First-principles data

The etch step (*NH)SiF2(CH3) + HF(g) + H2O(g) → *NH2 + H2O(g) + SiF3(CH3)(g) (HF breaking the last Si-N back bond, with H2O as the proton's relay) on α-cristobalite SiO2(101) with 4.9 single silanols per nm² (1.63 nm² cell) was studied in transition-state theory on HSE06-D3(BJ)//r2SCAN+rVV10 with a CCSD(T) cluster correction (remark: r2SCAN+rVV10 missed its lab check on barriers), where its log10 k (k in s⁻¹, reaction from the adsorbed state, 25 °C) equals -1.4, its log10 k (k in s⁻¹, reaction from the adsorbed state, 250 °C) equals 4.1 and its log10 k (k in s⁻¹, reaction from the adsorbed state, 600 °C) equals 7.0.
The reaction N-H* + N-Zr(C5H5)(NMe2)2* → (N)2Zr(C5H5)(NMe2)* + HNMe2 (later ligand exchange; following N-H* + ZrCp(NMe2)3 → N-Zr(C5H5)(NMe2)2* + HNMe2; the grafted Zr is bonded to one NH of the surface) on β-Si3N4(0001) surface with 6.0 NH2/nm² and 6.0 NH/nm² (1.50 nm² cell) was studied in transition-state theory on RPBE//r2SCAN+rVV10 (remark: r2SCAN+rVV10 missed its lab check on barriers; may be largely strain), where its base-10 logarithm of the rate constant in s⁻¹ for crossing the activation barrier at 100 °C equals -1.6, its base-10 logarithm of the rate constant in s⁻¹ for crossing the activation barrier at 200 °C equals 1.4, its base-10 logarithm of the rate constant in s⁻¹ for crossing the activation barrier at 300 °C equals 3.3 and its base-10 logarithm of the rate constant in s⁻¹ for crossing the activation barrier at 400 °C equals 4.7.